First-principles data

single Rh adatom on Rh(111) with 25% of the surface-layer atoms replaced by Mg
functional: PBEsol
remark: the added element's arrangement is assumed
distance to the nearest Rh atom (at its lowest site): 2.47 Å
height above the clean surface's outermost atom (at its lowest site): 1.55 Å
Bader charge (at its lowest site): -0.18 e
magnitude of its Hirshfeld spin moment (at its lowest site): 0.00 μB